CoFe2Ni2Pd2Pt (space group Pmmm, no. 47), 1/1 SL | GGA-PBE | mean nearest-neighbour (NN) distance of cobalt for a coordination number of 12: 2.605 Å
HgMg2PbSe4 (space group P3m1, no. 156), 2/2 SL | RPBE | directionally averaged hole effective mass (harmonic mean): 0.318 m_0
ordered Zn0.5Cd0.5Se0.5Te0.5 (space group P-4m2, no. 115), 4/4 SL | GGA-PBEsol | theoretical density: 5.733 g/cm^3 | avg. NN distance rNN: 2.588 Å | lattice constant a: 4.277 Å | unit-cell parameter c: 24.35 Å | mean nearest-neighbour (NN) distance of cadmium for a coordination number of 4: 2.699 Å | mean nearest-neighbour (NN) distance of zinc for a coordination number of 4: 2.557 Å
AsBiNb3P2Ta (space group Pmm2, no. 25), 1/1 SL | rSCAN | near-Fermi-level density of states (DOS, window half-width ≈ 0.4 eV): 0.344 states/eV per atom
AlGaInO6Sc (space group R3, no. 146), 1/1 SL | GGA-PBEsol (remark: doubtful: it includes the strain energy of another functional's geometry) | formation enthalpy: -2.6 eV atom⁻¹
SeTeW, 2D form | HSE06@PBE | computed minimum direct band gap: 2.097 eV
ordered ZrSnS2Se0.5Te1.5 (space group Pm, no. 6), 2/2 SL | PW91 | near-Fermi-level density of states (DOS, window half-width ≈ 0.4 eV): 0.264 states/eV per atom
CNNbTa (space group P3m1, no. 156), 4/4 SL | GGA-PBEsol | cell volume per atom: 11 Å^3/atom